formula & symmetry & system & method & remark & E$_{form}$ [eV] \\
\hline
PbHgZn$_{2}$Te$_{4}$ & Pmm2, No. 25 & neutral Te vacancy (next to 2 Hg and 2 Zn), 32-atom cell, from the pure elements & PBEsol & - & 1.9 \\
Mg$_{2}$FeO$_{4}$ & I4$_{1}$/amd, No. 141 & neutral Fe vacancy, 28-atom cell, from the pure elements & r2SCAN & - & 8.7 \\
Nb$_{2}$Rh$_{2}$InSb & I$\bar{4}$2d, No. 122 & neutral Nb vacancy, 24-atom cell, from the pure elements & r2SCAN & - & 3.4 \\
Ti$_{3}$SiCN & P$\bar{3}$m1, No. 164 & neutral C vacancy, 48-atom cell, from the pure elements & r2SCAN+rVV10 & - & 2.6 \\
Pb4SeTe3 & Pm & neutral Se-on-Te antisite (site 2 of 3), 32-atom cell, from the pure elements & TM & doubtful: it includes the strain energy of another functional's geometry & -0.2 \\
GaAl5PAs5 & Pmm2 & neutral As vacancy (site 3 of 5), 24-atom cell, from the pure elements & PBEsol & - & 3.6 \\
CdHg$_{5}$STe$_{5}$ & Cm, No. 8 & neutral Hg vacancy (site 4 of 5), 36-atom cell, from the pure elements & LDA & doubtful: it includes the strain energy of another functional's geometry & 1.8 \\
Sc$_{7}$Hf$_{2}$ & P$\bar{3}$1m, No. 162 & neutral H in an interstitial position, 27-atom cell, Sc-rich & SevenNet-0 (machine-learned potential) & - & -1.1 \\
Pb$_{7}$S$_{5}$Se$_{2}$ & P$\bar{1}$, No. 2 & neutral Pb vacancy (site 2 of 4), 28-atom cell, from the pure elements & r2SCAN+SOC & doubtful: it includes the strain energy of another functional's geometry & 2.1 \\
Sb4Te2S & R-3m & neutral Sb-on-S antisite, 28-atom cell, from the pure elements & r2SCAN+D3(BJ) & - & 1.1 \\
Sc$_{4}$InAl$_{2}$N$_{7}$ & Cm, No. 8 & neutral Sc vacancy (site 4 of 4), 42-atom cell, from the pure elements & SevenNet-0 (machine-learned potential) & - & 6.6 \\
Pd$_{5}$Bi$_{2}$ & P$\bar{1}$, No. 2 & neutral Pd vacancy (site 2 of 4), 28-atom cell, Bi-rich & r2SCAN & - & 0.0 \\
TiGeO$_{4}$ & Pmc2$_{1}$, No. 26 & neutral Ti vacancy, 24-atom cell, from the pure elements & r2SCAN & - & 14.0 \\
NaIrS2 & R-3m & neutral Na vacancy, 28-atom cell, from the pure elements & PET-OMat-S (machine-learned potential) & - & 1.4 \\
P & Amm2, No. 38 & neutral lattice vacancy (site 4 of 4), 24-atom cell, from the pure elements & rVV10 & - & 1.6 \\
IrRh4Al5 & P4/mmm & neutral Al-on-Ir antisite, 40-atom cell, from the pure elements & PBEsol & - & 2.4 \\
MgZn$_{3}$S$_{4}$ & P3m1, No. 156 & neutral Zn vacancy (site 5 of 6), 48-atom cell, from the pure elements & HSE06 & doubtful: it includes the strain energy of another functional's geometry & 5.4 \\
TiCuAl & P$\bar{6}$m2, No. 187 & neutral Ti vacancy, 36-atom cell, from the pure elements & PET-MAD-S 1.6 (machine-learned potential) & - & 2.3 \\
Hf3Rh2Al3 & P-62m & neutral Rh-on-Hf antisite, 24-atom cell, from the pure elements & PET-OMAD-S (machine-learned potential) & - & 0.7 \\
Sc$_{5}$PdGa$_{4}$ & P4/mmm, No. 123 & neutral Sc-on-Pd antisite, 40-atom cell, from the pure elements & r2SCAN+D3(BJ)-ATM & doubtful: it includes the strain energy of another functional's geometry & 2.5 \\
HfNb$_{2}$IrO$_{8}$ & Cmmm, No. 65 & neutral Hf-on-Nb antisite, 24-atom cell, from the pure elements & BLYP & doubtful: it includes the strain energy of another functional's geometry & -2.2 \\
CaLa$_{3}$Te$_{4}$ & Cmmm, No. 65 & neutral Ca-on-La antisite (site 1 of 2), 32-atom cell, from the pure elements & vdW-DF3-opt1 & doubtful: it includes the strain energy of another functional's geometry & -0.2 \\
SnGe$_{5}$ & Cm, No. 8 & neutral Sn-on-Ge antisite (site 10 of 10), 36-atom cell, Ge-rich & r2SCAN & - & -0.2 \\
Ti$_{2}$TaMo$_{3}$ & P3m1, No. 156 & neutral Ti-on-Ta antisite, 36-atom cell, from the pure elements & r2SCAN+SOC & doubtful: it includes the strain energy of another functional's geometry & 0.1 \\